Calculated properties

monoclinic HfO$_2$, $\mathrm{W_{i}}$ center, charge 0, atom: W with 6 O at 2.07 to 2.26 Å and 4 Hf at 2.60 to 2.83 Å, part of the defect by HSE06 ΔSCF on r2SCAN geometries (remark: such values missed their lab check, which had only other elements; the ground state's spin is unsure) => core-level W 4f binding-energy shift (relative to W on Hf's site at charge +2) -6.95 eV
ZrHfO$_4$ [Pc], $\mathrm{W_{Hf}}$–$\mathrm{C_{O}}$ center, polar orthorhombic phase, Hf and Zr in alternate (001) planes, charge -2, on the O site with 2 Hf at 2.13 to 2.25 Å and 2 Zr at 2.13 to 2.26 Å, atom: W with 1 C at 1.87 Å and 5 O at 2.10 to 2.21 Å, part of the defect by r2SCAN ΔSCF (remark: such values missed their lab check, which had only other elements) => core-level W 4f binding-energy shift (relative to W on Hf's site at charge +2) -4.57 eV, initial-state part of the W 4f shift (relative to W on Hf's site at charge +2) -4.22 eV, final-state (screening) part of the W 4f shift (relative to W on Hf's site at charge +2) -0.35 eV
2H-WS$_2$, $\mathrm{H_{i}}$–$\mathrm{Mo_{W}}$ center, 2H polytype, at the measured lattice, charge +1, atom: W with 1 H at 1.85 Å and 6 S at 2.39 to 2.44 Å, 1.9 Å from the defect by HSE06 ΔSCF on r2SCAN geometries (remark: such values missed their lab check, which had only other elements) => core-level W 4f binding-energy shift (relative to the perfect crystal) 0.87 eV
a-HfO$_2$ on monolayer WSe$_2$, W atom (bonded to 5 Se at 2.47 to 2.55 Å; 2.6 Å from the defect's centre; 3.0 Å into the monolayer WSe2 from the other interface) at a Se vacancy (charge -2; 1.6 Å into the monolayer WSe2 from the interface) in a stack by HSE06 ΔSCF on HSE06+D3(BJ) geometries (remark: atoms' shifts narrowly missed their lab check; one small model of the interface) => core-level W 4f binding-energy shift (relative to the mean line inside the monolayer WSe2 without the defect) -1.31 eV